At the MACE-MPA-0 (machine-learned potential) level, Ca2LaTaO6 in R-3 (+1.6% biaxial (0001) strain at constant perpendicular cell length) shows a strain energy of 7.481 meV per atom and a mean in-plane normal stress in the tension-positive convention of 4.826 GPa.
According to r2SCAN, wurtzite CdSe in P6_3mc (-0.8% isotropic strain within the (11-20) plane) has a strain energy of 0.924 meV per atom and a mean in-plane normal stress in the tension-positive convention of -0.530 GPa.
At the LDA level, YAlF6 in Fm-3m (-1.5% biaxial strain in the (001) plane) shows a strain energy of 6.423 meV per atom and a mean in-plane normal stress in the tension-positive convention of -4.740 GPa.
According to r2SCAN+rVV10, CsAgMgTe2 in I-4m2 (uniaxial strain ε = -1.5% along [100]) has a strain energy of 1.092 meV per atom and a uniaxial stress (tension positive) of -0.693 GPa.
At the Stillinger-Weber (force field) level, CdZn3Se3Te in Cm (uniaxial strain ε = +3% along [001]) shows a strain energy of 5.850 meV per atom and a uniaxial stress (tension positive) of 2.451 GPa.
According to Tersoff (force field), wurtzite SiGe in P63mc (-2.4% biaxial strain in the (0001) plane) has a strain energy of 16.00 meV per atom and a mean in-plane normal stress in the tension-positive convention of -5.176 GPa.
At the PBEsol level, Ag2CdGeS4 in I-42m (+1% uniaxial strain along [100]) shows a strain energy of 0.209 meV per atom and a uniaxial stress (tension positive) of 0.304 GPa.
According to PBEsol, gamma-Si3N4 (under uniaxial strain of +2.4% in the [001] direction, other dimensions fixed) has a strain energy of 7.575 meV per atom and a uniaxial stress (tension positive) of 12.08 GPa.
At the LDA level, AlBN2 in P-4m2 (+1.5% isotropic strain within the (110) plane) shows a strain energy of 5.162 meV per atom and a mean in-plane normal stress in the tension-positive convention of 6.859 GPa.
At the PBEsol level, NiPdAg2O4 in P2/m (+1% isotropic strain within the (001) plane) shows a strain energy of 1.342 meV per atom and a mean in-plane normal stress in the tension-positive convention of 1.715 GPa.
At the PET-MAD-S 1.6 (machine-learned potential) level, In2AlGaSe4 in P1 (+1.6% biaxial (001) strain at constant perpendicular cell length) shows a strain energy of 2.424 meV per atom and a mean in-plane normal stress in the tension-positive convention of 0.852 GPa.
According to r2SCAN+D3(BJ), Na2Pd3O4 in Immm (under uniaxial strain of +2% in the [001] direction, other dimensions fixed) has a strain energy of 1.920 meV per atom and a uniaxial stress (tension positive) of 2.491 GPa.